MACE-MPA-0+D3(BJ) (machine-learned potential) run on spinel cadmium gallate in Fd-3m finished: formation energy = -1.9 eV per atom [experiment: formation enthalpy -324.1 kcal/mol, or -2.008 eV/atom (298 K)]
PET-OMAD-S (machine-learned potential) run on C1 N1 Ta2 in P3m1 finished: formation energy = -0.5 eV per atom
LDA run on Co2 Ge1 Si1 in P2_1 finished: formation energy = -0.5 eV per atom
LDA run on Ga6 S2 Se1 Te3, ultrathin sheet finished: formation energy = -0.4 eV per atom
SevenNet-0 (machine-learned potential) run on Ga4 Se1 Te3, ultrathin sheet finished: formation energy = -0.4 eV per atom
PET-MAD-S 1.6+D3(BJ) (machine-learned potential) run on S1 Se3 Sn2 in C2/m finished: formation energy = -0.5 eV per atom
PBE+D3(BJ) run on alpha-Si3N4 in P31c (remark: doubtful: it includes the strain energy of another functional's geometry) finished: formation energy = -1.1 eV per atom [experiment: formation enthalpy -828.9 kJ/mol (α)]
PET-MAD-S 1.6 (machine-learned potential) run on C1 Ge2 Si3 in Imm2 finished: formation energy = 0.2 eV per atom
SevenNet-l3i5 (machine-learned potential) run on PtNiAl3 in P3m1 finished: formation energy = -0.8 eV per atom
PET-OMat-S (machine-learned potential) run on As3 Ga2 In4 P3 in Cm finished: formation energy = -0.2 eV per atom
GGA-PBE run on cesium tin(IV) iodide double perovskite finished: formation energy = -1.1 eV per atom
PBE+rVV10L run on reidite (zirconium silicate) in I4_1/a (remark: doubtful: it includes the strain energy of another functional's geometry) finished: formation energy = -3.2 eV per atom [experiment: ZrSiO4 (zircon, I41/amd): formation enthalpy -2023.8 kJ/mol (298 K)]
PET-MAD-S 1.6 (machine-learned potential) run on As3 P1 Ta4 in C2 finished: formation energy = -0.7 eV per atom
MACE-MPA-0+D3(BJ) (machine-learned potential) run on Ga1 In1 Se2 in R3m, ultrathin sheet, 1L nanosheet finished: formation energy = -0.5 eV per atom
GGA-PBE run on LaGeSi in I-4m2 finished: formation energy = -0.7 eV per atom
GGA-PBE run on potassium tellurite (K2TeO3) in P-3 (remark: doubtful: it includes the strain energy of another functional's geometry) finished: formation energy = -1.5 eV per atom
PET-MAD-S 1.6+D3(BJ) (machine-learned potential) run on Al6 As1 P4 Sb1 in Cm finished: formation energy = -0.6 eV per atom
r²SCAN run on Al2B4P5N in C222 finished: formation energy = -0.2 eV per atom
GGA-PBE run on Ga2 In1 N6 Y3 in Cm (remark: doubtful: it includes the strain energy of another functional's geometry) finished: formation energy = -0.7 eV per atom
LDA run on Mg2 S1 Se6 Si1 in R3, ultrathin sheet, 1L nanosheet (remark: doubtful: it includes the strain energy of another functional's geometry) finished: formation energy = -0.5 eV per atom
GGA-PBE run on In3Ga3Se2STe3, sheet (remark: doubtful: it includes the strain energy of another functional's geometry) finished: formation energy = -0.4 eV per atom
PET-OMat-S (machine-learned potential) run on Al2InB3Sb5As in P1 finished: formation energy = 0.3 eV per atom
r²SCAN+D3(BJ) run on YCl in R-3m finished: formation energy = -1.7 eV per atom
r²SCAN run on Hg3 I1 S1 in Pm-3m finished: formation energy = 0.0 eV per atom